According to transition-state theory on rev-vdW-DF2//r²SCAN+rVV10 (no better than guessing on published processes), the initial uptake of bis(ethylcyclopentadienyl)ruthenium after the inhibitor acetic acid (100 Pa; a full layer wherever it stays) on model native CuO_x surface (Cu2O(100), 5.6 bridge-bonded OH per nm²) relative to a model SiOCH surface (methylated amorphous SiO2, 2.8 Si-CH3 and 1.4 OH per nm²) (precursor partial pressure 10 Pa) (remark: this method missed its lab check on sticking probabilities; first steps on ideal surfaces, not a film's selectivity; one patch of a glass that a learned potential made; the limits are for a further step that takes 1 s or no time; the slab may have a lower form; this approach missed its lab check on selectivity; uptake on oxidised Cu is rough) has a lower bound of log10 of the oxidized-Cu-to-SiOCH uptake-rate ratio at 150 °C of -10.8, a lower bound of log10 of the oxidized-Cu-to-SiOCH uptake-rate ratio at 250 °C of -12.2, a lower bound of log10 of the oxidized-Cu-to-SiOCH uptake-rate ratio at 350 °C of -13.1, an upper limit of lg(R_Cu,ox/R_SiOCH) at T = 150 °C of -5.2, an upper limit of lg(R_Cu,ox/R_SiOCH) at T = 250 °C of -5.1 and an upper limit of lg(R_Cu,ox/R_SiOCH) at T = 350 °C of -4.9.